formula; space group; system; method; remark; result
Ga3Zn3Te2SeI3; P31m, No. 157; on the lattice of Hg3Ga3Te2SeI3; rVV10; -; minimum optical phonon frequency ω_min at the Γ point (imaginary modes negative) 41.03 cm-1
Ru4WTa; Cmmm, No. 65; -; vdW-DF2; doubtful: it includes the strain energy of another functional's geometry; formation energy per atom 0.17 eV per atom
Al2PtNi; P4/mmm, No. 123; -; BEEF-vdW; -; volume 13.6 Å^3/atom
InGeSb; P213; -; DFT-PBEsol; -; formation energy per atom 0.20 eV per atom
3R-tantalum(IV) sulfide; R3m, No. 160; -; rev-vdW-DF2; -; "DOS near EF (about ±0.2 eV) 0.771 states/eV per atom; average Fermi velocity 2.643 10⁵ m/s"
ZrSHCl; R3m, No. 160; -2.4% uniaxial strain along [1-100]; HSE06+D3(BJ); without LO-TO splitting; highest optical phonon frequency at Γ 1512 cm-1
PbBa2F6; Immm, No. 71; -; DFT-PBEsol; -; incompressibility 66 GPa
RhAgGeS4; Imma, No. 74; -; PBE0-1/3; -; calculated direct band gap 2.704 eV